| Formula | Case | Functional | Remark | Fermi level, counted upwards from the conduction band minimum, at which the ion takes two electrons and parts into a neutral O vacancy and a distant ion (charge +1) [eV] |
|---|---|---|---|---|
| F on O's site in amorphous InGaZnO4 (cooled at 3 K/ps) | at an O site originally bonded to Ga at 1.90 Å, Zn at 1.92 Å, Zn at 2.01 Å, In at 2.30 Å | r2SCAN | a learned potential made the glass; not checked against measurements; one site in one model; includes a lasting rearrangement of the glass | 0.84 |
| one F atom replacing one O atom in amorphous In-Ga-Zn oxide (In:Ga:Zn atomic ratio 3:2:1) | avg. over sites | HSE06 (relaxed in HSE06) | a learned potential made the glass; not checked against measurements; some of the neutral vacancies are shallow in r2SCAN, and may ionise in a larger cell | 0.66 |
| fluorine incorporated in place of oxygen in an amorphous In-Ga-O network (In-to-Ga ratio of 3 to 1) | first shell of the O site before the defect is introduced: Ga at 1.82 Å, In at 2.23 and 2.24 Å | DD-PBE0 | a learned potential made the glass; not checked against measurements; one site in one model | 0.66 |